HSE06 on r2SCAN geometries predicts that an O atom (bonded to 3 In and 1 Ga; 2.94 Å from the defect) at interstitial H (charge -1; as H on metal; nearest metals Ga at 1.6 Å, In at 1.9 Å, Ga at 2.7 Å, Zn at 3.1 Å and Ga at 3.2 Å) in amorphous indium gallium zinc oxide with an atomic ratio of In:Ga:Zn = 2:2:1 (remark: such values missed their lab check; a learned potential made the glass; usually not the lowest form at this charge; the sign means little, as η is near 1) has a quadrupole coupling C_Q of ¹⁷O of 3.13 MHz.
r²SCAN gives an O atom (bonded to 2 Ga and 1 Zn at 1.86 to 2.03 Å) in InGaZnO$_4$ in a low-density amorphous state at 4.75 g/cm³ (undefected host, quenched structure no. 3) (remark: such values missed their lab check; a learned potential made the glass) a quadrupole coupling C_Q of ¹⁷O of 5.73 MHz and a field-gradient asymmetry η of 0.28.
LAK on r2SCAN geometries predicts that an O atom (bonded to 1 In, 1 Ga and 2 Zn; 3.91 Å from the defect) at an O vacancy holding two H (charge +2; as one H on metal and a hydroxyl; the missing O was bonded to 1 In and 3 Zn; nearest metals Zn at 2.0 Å, Zn at 2.0 Å, In at 2.1 Å, Zn at 2.4 Å and Zn at 3.6 Å) in amorphous In-Ga-Zn oxide (In:Ga:Zn = 1:1:2) (remark: such values missed their lab check; a learned potential made the glass) has a quadrupole coupling C_Q of ¹⁷O of 3.95 MHz.
HSE06 on r2SCAN geometries gives an O atom (bonded to 2 In and 2 Ga; 3.21 Å from the defect) at an O vacancy (charge 0; the missing O was bonded to 3 In and 1 Ga; nearest metals Ga at 1.8 Å, In at 1.8 Å, In at 2.2 Å, In at 2.5 Å and Ga at 3.3 Å) in amorphous In-Ga-O with In:Ga = 1:1 (remark: such values missed their lab check; a learned potential made the glass) a quadrupole coupling C_Q of ¹⁷O of -2.15 MHz.
HSE06 on r2SCAN geometries predicts that an O atom (bonded to 3 In at 2.09 to 2.12 Å) in amorphous indium gallium zinc oxide with an atomic ratio of In:Ga:Zn = 2:1:1 (undefected host, quenched structure no. 3) (remark: such values missed their lab check; a learned potential made the glass) has a quadrupole coupling C_Q of ¹⁷O of 4.76 MHz.
HSE06 on r2SCAN geometries gives an O atom (bonded to 4 In; 3.45 Å from the defect) at an O vacancy (charge 0; the missing O was bonded to 3 In; nearest metals In at 1.8 Å, In at 1.8 Å, In at 2.5 Å, In at 3.4 Å and In at 3.7 Å) in amorphous In2O3 (remark: such values missed their lab check; a learned potential made the glass; the sign means little, as η is near 1) a quadrupole coupling C_Q of ¹⁷O of -2.62 MHz.
LAK on r2SCAN geometries gives an O atom (bonded to 1 In, 1 Ga and 1 Zn at 1.88 to 2.14 Å) in amorphous indium gallium zinc oxide with an atomic ratio of In:Ga:Zn = 4:1:1 (undefected host, quenched structure no. 2) (remark: such values missed their lab check; a learned potential made the glass) a quadrupole coupling C_Q of ¹⁷O of 3.63 MHz.